DFT results

amorphous InGaZnO₄ generated with a cooling rate of 3 K/ps, O atom (bonded to 2 In, 1 Ga and 1 Zn; 3.26 Å from the defect) at an O vacancy (charge 0; the missing O was bonded to 1 In, 1 Ga and 2 Zn; nearest metals In at 1.5 Å, Ga at 1.8 Å, Zn at 2.2 Å, Zn at 2.7 Å and Ga at 3.5 Å) by DFT (r2SCAN) (remark: such values missed their lab check; a learned potential made the glass; includes a lasting rearrangement of the glass) => ¹⁷O C_Q 1.45 MHz, quadrupolar asymmetry parameter ηQ 0.85